thortveitite-type Sc2Ge2O7 [C2/m], V substituting for Ge, 12.5% V; r2SCAN+D3(BJ)-ATM; total magnetization of the cell 1 Bohr magnetons; largest local spin magnetic moment μ_spin 0.777 Bohr magnetons
Ti2HgBr4 [C2/m], (010) surface, film thickness 8.6 Å; MS0; CBM depth below vacuum 3.77 eV
LiCd3Ti4Al4Ga4 [Fmm2]; r2SCAN+SOC (remark: doubtful: it includes the strain energy of another functional's geometry); ΔH_mix relative to CdTiAlGa (Pmm2) and LiTiAlGa (Pmm2) 2.905 meV/atom
Ni3Ge, (100) film, about 9 Å thick, with Cu for the outermost Ni; DFT-PBEsol (remark: doubtful); density of electronic states g(E) within roughly 0.2 eV on either side of the Fermi level 0.699 states/eV per atom
AgGeSiP3 [Cm]; PET-MAD-S 1.6 (machine-learned potential); enthalpy of formation -0.08 eV atom⁻¹
Au3Cd5 [C2/c], Zn substituting for Cd (6-fold site), 1 in 20; DFT-PBEsol; density of electronic states g(E) within roughly 0.4 eV on either side of the Fermi level 0.214 states/eV per atom
RuNbO4 [I41md], (110) surface, film thickness 4.8 Å; DFT-PBEsol (remark: doubtful); WF 6.43 eV
Ti4InSbN2 [P-6m2]; DFT-PBEsol; lowest zone-center optical phonon frequency (negative if imaginary) 71.75 1/cm